First-principles data

When a surface Cu atom (bonded to 9 Cu, and to S of the adsorbate; 0.1 Å above the adsorbate-free surface's top heavy atom; one of 2 alike) beside intact adsorbed Me2S2 on bare Cu(111) (coverage 1.14 per nm²) is calculated with r²SCAN ΔSCF on r²SCAN+rVV10 geometries (remark: its lab check passed, but had no case like this; at best metastable, as a reacted form is lower), the core-level Cu 2p3/2 binding energy (from the Fermi level, calibrated to one measured line) is 932.86 eV, the core-level Cu 2p3/2 binding-energy shift (relative to the substrate's own line) is 0.06 eV, the initial-state part of the Cu 2p3/2 shift (relative to the substrate's own line) is 0.12 eV and the final-state (screening) part of the Cu 2p3/2 shift (relative to the substrate's own line) is -0.06 eV.